DFT results

When rhombohedral NbSrLi₃N₃ [R-3] is calculated with DFT-r2SCAN, the electron mass (in the ab plane) is 2.5 m_e and the electron mass (along c) is 3.3 m_e.
We ran r²SCAN+rVV10 on monoclinic C₈H₄₀N₄O₁₆P₄ [P2₁/c] and found that its electron mass (at 22° from the normal to the bc plane) is 0.66 m_e, its electron mass (along b) is 1.1 m_e and its electron mass (at 13° from [10−1]) is 1.6 m_e.
When trigonal K₃AcB₂O₆ [P-3m1] is calculated with DFT-r2SCAN, the electron mass (in the ab plane) is 0.59 m_e and the electron mass (along c) is 0.42 m_e.
We ran r²SCAN+rVV10 on monoclinic C₄H₁₀N₁₂O₈ [C2/c] and found that its electron mass (along b) is 3.2 m_e and its electron mass (at 10° from c) is 47 m_e.
We ran r²SCAN+rVV10 on trigonal TbPbRbBr₆ [P-31c] and found that its electron mass (in the ab plane) is 4.2 m_e and its electron mass (along c) is 10 m_e.
When tetragonal NiZnCaF₆ [P4₂nm] is calculated with r²SCAN+U, the electron mass (in the ab plane) is 50 m_e.
When monoclinic C₂₇H₁₈Br₂ [C2] is calculated with r²SCAN+rVV10, the electron mass (at 6° from the normal to the ab plane) is 4.2 m_e, the electron mass (at 6° from a) is 9.6 m_e and the electron mass (along b) is 25 m_e.
We ran r²SCAN+rVV10 on monoclinic C₆H₅AgN₂O₂S [P2₁/c] and found that its electron mass (along c) is 4.9 m_e and its electron mass (along b) is 37 m_e.
When C18H20N8O2Pt [P-1] is calculated with r²SCAN+rVV10, the electron mass (at 7° from a) is 2.6 m_e and the electron mass (at 17° from c) is 7.8 m_e.
When orthorhombic SnCaSeS [Pmm2] is calculated with r²SCAN+rVV10, the electron mass (along c) is 0.11 m_e, the electron mass (along a) is 0.22 m_e and the electron mass (along b) is 0.27 m_e.
We ran DFT-r2SCAN on Li4Tb3TmSe8 [R-3m] and found that its electron mass (in the ab plane) is 0.47 m_e and its electron mass (along c) is 0.60 m_e.
We ran r²SCAN+rVV10 on trigonal Ag₂BaTe₂ [P-3m1] and found that its electron mass (in the ab plane) is 0.15 m_e and its electron mass (along c) is 0.19 m_e.
When InSbSe [Cm] is calculated with r²SCAN+rVV10, the electron mass (along b) is 0.13 m_e, the electron mass (at 12° from [101]) is 0.19 m_e and the electron mass (at 20° from c) is 0.50 m_e.
We ran DFT-r2SCAN on orthorhombic Y₇LuO₁₂ [I2₁2₁2₁] and found that its electron mass (along a) is 0.56 m_e, its electron mass (along b) is 0.56 m_e and its electron mass (along c) is 0.57 m_e.
We ran r²SCAN+rVV10 on monoclinic Ti₄OS₈Cl₆ [C2/c] and found that its electron mass (at 3° from a) is 2.6 m_e, its electron mass (at 3° from the normal to the ab plane) is 13 m_e and its electron mass (along b) is 32 m_e.
We ran DFT-r2SCAN on monoclinic Mn₃K₂S₄ [P2/c] and found that its electron mass (along b) is 2.9 m_e, its electron mass (at 6° from a) is 7.4 m_e and its electron mass (at 6° from the normal to the ab plane) is 24 m_e.
When tetragonal ZnCuBr₄ [I-4] is calculated with r²SCAN+rVV10, the electron mass (in the ab plane) is 6.7 m_e and the electron mass (along c) is 3.7 m_e.
When tetragonal SnSr₂O₄ [P4₂/ncm] is calculated with DFT-r2SCAN, the electron mass (in the ab plane) is 0.37 m_e and the electron mass (along c) is 0.51 m_e.
When monoclinic Sn₃NiF₉ [Cc] is calculated with r²SCAN+U, the electron mass (along c) is 0.71 m_e, the electron mass (normal to the bc plane) is 3.7 m_e and the electron mass (along b) is 6.3 m_e.
When monoclinic SnCdCu₂Te₃Se [Cm] is calculated with r²SCAN+rVV10, the electron mass (at 20° from a) is 0.17 m_e, the electron mass (along b) is 0.17 m_e and the electron mass (at 20° from the normal to the ab plane) is 0.21 m_e.
When monoclinic Be₃Cs₄O₅ [C2/c] is calculated with DFT-r2SCAN, the electron mass (along b) is 0.39 m_e, the electron mass (at 9° from the normal to the bc plane) is 0.44 m_e and the electron mass (at 9° from c) is 0.54 m_e.
When rhombohedral Cr₃GaMn₂Se₈ [R-3m] is calculated with DFT-r2SCAN, the electron mass (in the ab plane) is 0.29 m_e and the electron mass (along c) is 0.35 m_e.
We ran r²SCAN+rVV10 on HgGa2Br8 [C2/m] and found that its electron mass (at 9° from a) is 0.59 m_e, its electron mass (along b) is 0.93 m_e and its electron mass (at 9° from the normal to the ab plane) is 1.3 m_e.
When monoclinic NpBa₂K₂O₆ [C2/m] is calculated with DFT-r2SCAN, the electron mass (at 8° from the normal to the bc plane) is 9.3 m_e, the electron mass (along b) is 12 m_e and the electron mass (at 8° from c) is 13 m_e.
We ran r²SCAN+rVV10 on luneburgite Mg₃[BPO₄(OH)₃]₂·6H₂O and found that its electron mass (at 15° from [1−10]) is 0.51 m_e, its electron mass (at 19° from [111]) is 0.53 m_e and its electron mass (at 13° from [11−1]) is 0.55 m_e.
We ran DFT-r2SCAN on Ag2ScO4 [C2/c] and found that its electron mass (at 2° from the normal to the ab plane) is 1.6 m_e, its electron mass (at 2° from a) is 2.0 m_e and its electron mass (along b) is 2.5 m_e.
When hexagonal Tl₃CO₃F [P6₃/m] is calculated with DFT-r2SCAN, the electron mass (in the ab plane) is 0.65 m_e and the electron mass (along c) is 2.1 m_e.
We ran DFT-r2SCAN on monoclinic Hf₂MnLi₂Se₆ [C2/m] and found that its electron mass (along b) is 0.49 m_e, its electron mass (at 16° from the normal to the bc plane) is 0.64 m_e and its electron mass (at 16° from c) is 1.4 m_e.
We ran r²SCAN+U on monoclinic Ni₂Na₂TeO₆ [C2/m] and found that its electron mass (along b) is 0.46 m_e, its electron mass (at 2° from a) is 0.47 m_e and its electron mass (at 2° from the normal to the ab plane) is 0.57 m_e.
We ran DFT-r2SCAN on monoclinic Cr₃Sr₈N₈ [C2/m] and found that its electron mass (at 15° from the normal to the bc plane) is 7.1 m_e, its electron mass (along b) is 8.0 m_e and its electron mass (at 15° from c) is 19 m_e.
When monoclinic TiRhCoSe₄ [Cm] is calculated with DFT-r2SCAN, the electron mass (at 9° from the normal to the ab plane) is 0.35 m_e, the electron mass (along b) is 0.46 m_e and the electron mass (at 9° from a) is 1.9 m_e.
When rhombohedral Mn₃MgBr₈ [R-3m] is calculated with r²SCAN+U+rVV10, the electron mass (in the ab plane) is 1.5 m_e.